Calculated properties

With DFT (PBE), we obtain for the neutral point defect Si_{C} in hexagonal SiC (silicon carbide) (space group P6_3/mmc) (Si-rich environment, 36 atoms per supercell) (remark: doubtful: it includes the strain energy of another functional's geometry) a formation energy of 6.16 eV.
With DFT (PBE), we obtain for the neutral point defect Te_{Ge} in rhombohedral GeSb2Te4 (GST124) (space group R-3m) (28-site supercell, all Δμ = 0 relative to the elemental phases) a formation energy of 0.21 eV.
With DFT (PBE), we obtain for a neutral Li interstitial in M'-YTaO4 (space group P2/c) (24-atom cell, from the pure elements) a formation energy of 0.97 eV.
With DFT (PBEsol), we obtain for the neutral point defect Va_{Fe} in loellingite iron diarsenide (As-rich environment, 24 atoms per supercell) a formation energy of 1.32 eV.
Calculations on a neutral Si vacancy (next to 4 Si) in GeSi3 (space group P2/m) (32-atom cell, Si-rich) with DFT (PBE) (remark: doubtful: it includes the strain energy of another functional's geometry) yield a formation energy of 2.43 eV.
With DFT (PBEsol), we obtain for the neutral point defect Va_{Lu} in tetragonal LuH2 (lutetium dihydride) (space group I4/mmm) (-2% biaxial (001) strain, 24-atom supercell, H-rich conditions) a formation energy of 1.51 eV.
With DFT (PBE), we obtain for the neutral point defect Va_{Si} (site 1 of 2) in monoclinic GeSi2N4 (space group Cc) (28-site supercell, all Δμ = 0 relative to the elemental phases) a formation energy of 9.72 eV.
Calculations on a neutral N interstitial in YScN2 (space group P3m1) (36-atom cell, from the pure elements) with DFT (PBEsol) yield a formation energy of 2.40 eV.
Calculations on the neutral point defect Se_{S} (site 3 of 6) in trigonal ordered SnS1.5Se0.5 (space group P3m1) (36-site supercell, all Δμ = 0 relative to the elemental phases) with PBE+D3(BJ) yield a formation energy of 0.25 eV.
With DFT (PBE), we obtain for the neutral point defect Va_{Hf} (next to 6 Se) in monoclinic ordered HfSe1.5Te0.5 (space group P2_1/m) (24-site supercell, all Δμ = 0 relative to the elemental phases) (remark: doubtful: it includes the strain energy of another functional's geometry) a formation energy of 5.88 eV.
Calculations on the neutral point defect Va_{Ge} (site 3 of 3) in monoclinic ordered Ge1.5Si1.5N4 (space group Pm) (28-site supercell, all Δμ = 0 relative to the elemental phases) with PET-OMat-S+D3(BJ) (machine-learned potential) yield a formation energy of 9.01 eV.
With DFT (PBE), we obtain for the neutral point defect Pd_{Ge} (next to 3 Ir, 1 Ni and 5 Pd) in monoclinic IrPd2NiGe2 (space group P2_1/m) (24-site supercell, all Δμ = 0 relative to the elemental phases) a formation energy of 2.11 eV.
Calculations on the neutral point defect C_{i} in orthorhombic ordered Zr0.5Ti0.5Si2 (space group F222) (36-site supercell, all Δμ = 0 relative to the elemental phases) with r2SCAN meta-GGA yield a formation energy of 1.69 eV.
Calculations on the neutral point defect Va_{Si} (next to 2 C) in monoclinic Ge3Si2C (space group Cm) (36-site supercell, all Δμ = 0 relative to the elemental phases) with DFT (PBEsol) yield a formation energy of 1.90 eV.
Calculations on a neutral Sb vacancy in LiZnSb (space group Cmc21) (24-atom cell, from the pure elements) with DFT (PBE) (remark: doubtful: it includes the strain energy of another functional's geometry) yield a formation energy of 2.24 eV.
Calculations on the neutral point defect Va_{N} in rhombohedral TiHfCN (space group R3m) (28-site supercell, all Δμ = 0 relative to the elemental phases) with DFT (PBEsol) yield a formation energy of 3.01 eV.
Calculations on the neutral point defect Va_{O} (next to 4 Mg and 2 Zn) in monoclinic ordered Mg0.5Zn0.5O (space group C2/m) (24-site supercell, all Δμ = 0 relative to the elemental phases) with r2SCAN meta-GGA yield a formation energy of 6.10 eV.
Calculations on the neutral point defect Va_{Si} (10-fold site) in rhombohedral TiCoGe2Si2 (space group R3m) (24-site supercell, all Δμ = 0 relative to the elemental phases) with PET-OMat-S (machine-learned potential) yield a formation energy of 1.73 eV.
With revPBE, we obtain for the neutral point defect Va_{Al} in rhombohedral RuAl (ruthenium aluminide) (space group R-3m) (+1% biaxial (111) strain, 32-atom supercell, Ru-rich conditions) (remark: doubtful: it includes the strain energy of another functional's geometry) a formation energy of 2.92 eV.
Calculations on the neutral point defect Va_{Cr} in orthorhombic CrSBr (chromium sulfide bromide) (space group Pmmn) (36-site supercell, all Δμ = 0 relative to the elemental phases) with rVV10 yield a formation energy of 3.03 eV.
Calculations on the neutral point defect Va_{F} in rhombohedral K3CO3F (space group R-3c) (32-site supercell, all Δμ = 0 relative to the elemental phases) with DFT (PBE) yield a formation energy of 6.39 eV.
Calculations on the neutral point defect Va_{Hf} in baddeleyite-type hafnium oxide (O-rich environment, 24 atoms per supercell) with r2SCAN meta-GGA (remark: doubtful: it includes the strain energy of another functional's geometry) yield a formation energy of 6.99 eV.
With r2SCAN meta-GGA, we obtain for the neutral point defect Va_{Ga} (3-fold site) in trigonal Ga2NAs (space group P3m1) (36-site supercell, all Δμ = 0 relative to the elemental phases) a formation energy of 1.19 eV.
Calculations on the neutral point defect H_{i} in rhombohedral GaAl5N6 (space group R3) (48-site supercell, all Δμ = 0 relative to the elemental phases) with MACE-MPA-0 (machine-learned potential) yield a formation energy of 1.54 eV.
With MACE-MPA-0 (machine-learned potential), we obtain for the neutral point defect Si_{Zn} in ilmenite-type zinc metasilicate (space group R-3) (40-site supercell, all Δμ = 0 relative to the elemental phases) a formation energy of 1.59 eV.
Calculations on the neutral point defect Li_{Nb} in ferroelectric lithium niobate (space group R3c) (40-site supercell, all Δμ = 0 relative to the elemental phases) with SevenNet-0 (machine-learned potential) yield a formation energy of 10.90 eV.
Calculations on the neutral point defect Va_{Cu} in 2H-copper indium oxide (32-site supercell, all Δμ = 0 relative to the elemental phases) with DFT (PBEsol) yield a formation energy of 1.19 eV.
Calculations on the neutral point defect Va_{Al} in orthorhombic In2AlNAs2 (space group Imm2) (30-site supercell, all Δμ = 0 relative to the elemental phases) with PET-OMAD-S (machine-learned potential) yield a formation energy of 2.57 eV.
With SevenNet-0 (machine-learned potential), we obtain for the neutral point defect Va_{W} in hexagonal NbWC2 (space group P-6m2) (32-site supercell, all Δμ = 0 relative to the elemental phases) a formation energy of 1.99 eV.
With DFT (PBEsol), we obtain for the neutral point defect Zn_{Au} in CsCl-type AuZn (Zn-rich environment, 32 atoms per supercell) a formation energy of 0.04 eV.
With WC, we obtain for the neutral point defect Va_{N} (next to 3 Hf and 3 Nb) in hexagonal Hf3ZrNb4N8 (space group P-6m2) (32-site supercell, all Δμ = 0 relative to the elemental phases) (remark: doubtful: it includes the strain energy of another functional's geometry) a formation energy of 3.73 eV.
Calculations on the neutral point defect Va_{Pt} in a sheet of PtPdS4 (36-site supercell, all Δμ = 0 relative to the elemental phases) with PET-OMAD-S (machine-learned potential) yield a formation energy of 4.28 eV.